Calculations on the gas-phase reaction CH2CCHC(CH2)OH → CH2CCHC(CH2)O + H with ωB97M-V//PBE0-D3(BJ) (remark: not checked against measurements) yield a ΔH<sub>r</sub>(T = 298 K) of 351.1 kJ mol⁻¹.

Calculations on silver (100) surface, bare before adsorption, with 9.0 × 10¹⁴ Cl atoms/cm² adsorbed (1.33 nm² cell) with r²SCAN+rVV10 (remark: a rebuilt layer, which a real surface needn't reach) yield a mean Bader charge of added Cl bonded to 3 Ag of -0.53 e and a r(Cl-Ag), average bond length for added Cl atoms bonded to 3 Ag of 2.578 angstrom.

With r²SCAN, we obtain for the H–N complex (H<sub>i</sub>–N<sub>i</sub>) in 4H-SiC (4H polytype, charge +1, Cs symmetry, atom: the defect's H, with 1 C as neighbours) a largest principal self-force constant with all other atoms frozen of 31.1 eV/Å², a middle eigenvalue of the on-site force-constant matrix with all other atoms held fixed of 8.05 eV/Å², a smallest eigenvalue of the on-site force-constant matrix with all other atoms held fixed of 4.25 eV/Å² and a H − D isotopic difference in harmonic zero-point vibrational energy (ZPVE) of 97 meV.

Calculations on the etch step (*O)3SiBr + HCl(g) → (*O)2SiBrCl + *OH (HCl breaking the Si-O back bond) on OH-terminated SiO<sub>2</sub>(101) (α-cristobalite, single silanols, 4.9 OH nm⁻²) (1.63 nm² cell) with transition-state theory on rev-vdW-DF2//r²SCAN+rVV10 (remark: r2SCAN+rVV10 missed its lab check on barriers) yield a base-10 logarithm of the reaction rate in s⁻¹ per unoccupied site, starting from the gaseous reactant at 1 Torr and 25 °C of -22.0, a base-10 logarithm of the reaction rate in s⁻¹ per unoccupied site, starting from the gaseous reactant at 1 Torr and 250 °C of -11.7, a base-10 logarithm of the reaction rate in s⁻¹ per unoccupied site, starting from the gaseous reactant at 1 Torr and 600 °C of -6.2, a log10(k/s⁻¹) for barrier crossing from the adsorbed state at 25 °C of -16.9, a log10(k/s⁻¹) for barrier crossing from the adsorbed state at 250 °C of -4.6 and a log10(k/s⁻¹) for barrier crossing from the adsorbed state at 600 °C of 1.9.

With HSE06-D3(BJ)//r²SCAN+rVV10, we obtain for the reaction [C5H7O2]* + Ru(tmm)(CO)3 → [C5H7O2]Ru(tmm)(CO)2* + CO (Ru(tmm)(CO)3 = tricarbonyl(trimethylenemethane)ruthenium) at a full inhibitor layer of acetylacetone (enol) (bound by Hacac + OH* → C5H7O2* + H2O; 3.1 per nm²) on amorphous Ta<sub>2</sub>O<sub>5</sub> surface with an OH density of 4.7 nm⁻² (1.27 nm² cell) (remark: not checked against measurements; one patch of a glass that a learned potential made; the slab has a lower form) an adsorbed-product state energy with respect to the isolated reactants of 1.02 eV and a ΔE<sub>r</sub> for non-interacting reactants going to non-interacting products of 1.03 eV.

With r²SCAN+rVV10//rev-vdW-DF2, we obtain for atomic Si adsorbed on Si-terminated C54-TiSi2(111) (remark: the same calculation in rev-vdW-DF2 missed its lab check; the surface itself rearranges) a formation energy referenced to gas-phase SiH<sub>4</sub> and H<sub>2</sub> of 0.12 eV.

With r²SCAN+rVV10, we obtain for the band of the scissor of SbH2 bonded to Si (one mode per cell) at the reacting site after the step SbH3(g) → SbH2* + H* (at two bonded surface atoms (bare Si and bare Si)) on otherwise H-covered Si(110) (1.3 nm² cell) (remark: the product may have lower forms) a vibrational frequency in the harmonic approximation of 814 cm^-1 and a harmonic wavenumber with deuterium substituted for hydrogen of 578 cm^-1.

With HSE06, we obtain for the O adatom on freestanding monolayer β-antimonene (remark: depends on the cell's size; not checked against measurements) a binding energy of the free neutral atom to the sheet (positive if bound) of 3.91 eV.